Formula  Space group  Case  Method  net spin moment [μB/atom]
Fe2CoNi3  Cmmm  (010) surface, 15.7 Å film  hybrid DFT (HSE06)  1.75